Within PBE, VW2MoS8 in P3m1 (at 1.5 GPa) is found to have a density of states within about 0.4 eV of the Fermi level of 0.157 states/eV per atom, a spin polarisation near the Fermi level of -21.01 % and a largest spin moment on one atom of 0.799 μB.